| Compound | Symmetry | Theory | ΔE (vs. Ibam phase) [meV per atom] |
|---|---|---|---|
| SiS2 | P21/c | PBE+D3(BJ) | -9.74 |